Task: estimate the r²SCAN result for Al3PtZr2 [P63/mmc].
Answer: Curie–Weiss temperature 102 K

Task: estimate the r2SCAN+U+rVV10 result for Fe2Fr3Br8 [Cm].
Answer: Curie–Weiss temperature -29 K

Q: What does r²SCAN give for Mn3Hf2Si [C2/m]?
A: The Curie–Weiss temperature is -1290 K.

Task: estimate the r2SCAN+U result for Fe2P2O7 [P21/c].
Answer: Curie–Weiss temperature 10 K

Task: estimate the r²SCAN result for In5TiMg4 [P4/mmm].
Answer: Curie–Weiss temperature -92 K

Task: estimate the r²SCAN result for K2CoO2 [P21/c].
Answer: Curie–Weiss temperature -387 K

Q: What does r2SCAN+U+rVV10 give for FeHgCl2 [C2/m]?
A: The Curie–Weiss temperature is 16 K.

Task: estimate the r2SCAN+U result for TlSr3NiO6 [C2/c].
Answer: Curie–Weiss temperature 5.2 K

Q: What does r²SCAN give for Fe4Ca3Si4 [I-43m]?
A: The Curie–Weiss temperature is 357 K.

Q: What does r2SCAN+U give for Zn2VO(PO4)2 [I4cm]?
A: The Curie–Weiss temperature is -4.5 K.

Task: estimate the r2SCAN+U result for monoclinic MnZnLa2O6.
Answer: Curie–Weiss temperature -8.8 K

Task: estimate the r²SCAN result for CoMg2O4 [Fd-3m].
Answer: Curie–Weiss temperature -338 K